Calculated properties

Task: estimate the DFT-LDA result for the point defect Zn_Ag (site 3 of 4) in AgAl (space group #6) (under +1.5% of biaxial strain in the (001) plane, 25% Zn) (remark: doubtful: the k-mesh, or the interpolation on it, may be too coarse).
Answer: density of states within about 0.4 eV of the Fermi level 0.347 states/eV per atom

Task: estimate the r2SCAN meta-GGA result for the point defect O_N in rock-salt titanium nitride (3.7% O).
Answer: density of states within about 0.4 eV of the Fermi level 0.410 states/eV per atom

Q: What does GGA-PBEsol give for a 2D slab of tin disulfide?
A: The calculated widest gap near the Fermi level is 1.528 eV and the calculated gap between filled and empty levels is 1.528 eV.

Q: What does GGA-PBE give for the point defect V_Zn^0 in zincite (zinc oxide) (36-atom cell) (remark: doubtful: the moment doesn't fit the electron count, so bands are partly filled on this k-mesh)?
A: The calculated widest gap near the Fermi level is 0.911 eV and the calculated gap between filled and empty levels is 0.000 eV.
In the lab, undoped ZnO (adamantine, P63mc) shows a band gap of 3.3 eV (300 K).

Q: What does PET-OMat-S (machine-learned potential) give for the (100) surface of tantalum arsenide (space group #109) (8.7 Å film)?
A: The surface energy is 2.23 J/m².

Q: What does GGA-PBEsol give for the (11-20) surface of ordered Cd0.5Hg0.5Se (space group #156) (6.5 Å film)?
A: The calculated band gap is 1.36 eV.

Task: estimate the vdW-DF-cx result for a 2D slab of ordered BiSbSe0.5Te2.5 (space group #6) (1 layer) (remark: doubtful: it includes the strain energy of another functional's geometry).
Answer: formation energy -0.13 eV per atom

Q: What does SevenNet-l3i5 (machine-learned potential) give for NaBiHf2O6 (space group #38)?
A: The volume is 14.2 Å³ per atom.

Task: estimate the MACE-MPA-0 (machine-learned potential) result for SnO (space group Pmn21) (remark: doubtful: it includes the strain energy of another functional's geometry).
Answer: formation energy -1.33 eV per atom
In experiments on SnO (P4/nmm), the formation enthalpy is -68.4 kcal/mol (single crystal, 298 K).

Task: estimate the revTPSS result for a neutral P vacancy (site 1 of 3) in Al4P3As (space group Pm) (32-atom cell).
Answer: calculated widest gap near the Fermi level 0.893 eV and calculated gap between filled and empty levels 0.077 eV

Q: What does r2SCAN meta-GGA give for the (11-20) surface of Nb2CP (space group P63/mmc) (6.5 Å film)?
A: The surface energy is 2.54 J/m².

Q: What does r2SCAN0 give for Cd2Hg3ZnSe3Te3 (space group #8) (remark: doubtful: it includes the strain energy of another functional's geometry)?
A: The energy of mixing from Cd5ZnSe3Te3 and Hg5ZnSe3Te3 in the Cm structure is -2.047 meV/atom.

Task: estimate the r2SCAN meta-GGA result for Mo substituting for Mn in MnB2 (space group P6/mmm) (1 in 8).
Answer: density of states within about 0.4 eV of the Fermi level 0.200 states/eV per atom, spin polarisation near the Fermi level -28.56 %, net spin moment of the cell 0.902 μB and largest spin moment on one atom 3.054 μB

Q: What does HSE06 hybrid DFT give for a 2D slab of SnZnS2 (remark: doubtful)?
A: The electron affinity is 4.17 eV.

Q: What does r2SCAN meta-GGA give for the point defect Hf_Zr in ordered Zr0.5Ti0.5Si2 (space group #22) (1 in 6)?
A: The lattice constant a is 4.947 Å, the lattice constant b is 8.485 Å, the lattice constant c is 8.754 Å, the mean distance from the doped site to its 10 nearest neighbours is 2.751 Å and the change in volume per atom is -0.333 %.

Q: What does PET-OMat-S (machine-learned potential) give for Ti2ZrVGe2Si6 (space group #21)?
A: The shear modulus (Hill average) is 96.35 GPa, the Young's modulus (Hill average) is 233.5 GPa, the highest zone-centre vibration of the computed cell is 387.1 cm⁻¹ and the energy of mixing from TiVGeSi3 and TiZrGeSi3 in the C222 structure is 5.627 meV/atom.

Task: estimate the GGA-PBE result for ordered Sn0.75Si0.25O2 (space group #3) (remark: doubtful: it includes the strain energy of another functional's geometry).
Answer: energy of mixing from SnO2 and SiO2 in the Pbcn structure 59.55 meV/atom

Q: What does r2SCAN+D4 give for the point defect V_Zn^0 in BeZnO2 (space group #156) (36-atom cell, from the pure elements) (remark: doubtful: it includes the strain energy of another functional's geometry)?
A: The formation energy is 5.81 eV.

Q: What does GGA-PBEsol give for the (100) surface of BaFe2PAs (space group I4mm) (3.8 Å film) (remark: doubtful)?
A: The electron affinity is 4.15 eV.

Task: estimate the r2SCAN meta-GGA result for the point defect Mn_Ni in gamma-nickel (12.5% Mn).
Answer: density of states within about 0.4 eV of the Fermi level 0.912 states/eV per atom, spin polarisation near the Fermi level -65.31 %, net spin moment of the cell 8.168 μB and largest spin moment on one atom 3.544 μB

Q: What does MACE-MPA-0 (machine-learned potential) give for the (110) surface of W6C5 (space group #12) (8.7 Å film)?
A: The surface energy is 2.52 J/m².

Task: estimate the DFT-LDA result for the (11-20) surface of PtSeTe (space group #156) (9.8 Å film).
Answer: work function 4.99 eV

Q: What does GGA-PBE give for a neutral Bi-on-Ge antisite in a sheet of GeBi2Te4 (under +3% of biaxial strain in its plane, 28-atom cell) (remark: doubtful)?
A: The work function is 4.27 eV.

Q: What does PET-OMat-S (machine-learned potential) give for the point defect Sn_Al in AlAsN2O (space group #9) (1 in 6)?
A: The substitution energy is 4.57 eV.